Compound, Case, Functional, Remark, Vacuum level at the polarization's positive face minus that at its negative face [eV]
"substrate-free ZrO2 film with a thickness of 6 cation layers, cut parallel to the (001) plane of the polar Pca21 crystal", "polar axis: c, cell area: 27 Å², adsorbed H2O: 1 per face, H⁺ moved from positive to negative face: 1", HSE06 on r2SCAN+rVV10 geometries, not checked against measurements; sensitive to the arrangement of H, 1.01
5-cation-layer free-standing R3 HfO2(111) slab, "indexed on a 5.1 × 5.1 × 5.1 Å cell, with 1 × (OH⁻ added on the positive face and H⁺ added on the negative face) per 44 Å² cell, faces named by its polarization as cut", PBEsol on r2SCAN+rVV10 geometries, "not checked against measurements; the film left that phase as it relaxed, and what it became depends on the search; sensitive to the arrangement of H", 0.51
"substrate-free Hf0.5Zr0.5O2 film with a thickness of 6 cation layers, cut parallel to the (001) plane of the polar Pca21 crystal", "polar c axis, layer-by-layer Hf/Zr ordering, coverage of 2 H2O on each face with 1 H⁺ relocated from the positive to the negative face, both per 26 Å²", r2SCAN+rVV10, not checked against measurements; sensitive to the arrangement of H, 0.53